First-principles data

AgSnGaF6 [No. 149] by HSE06 => computed VBM–CBM gap 4.18 eV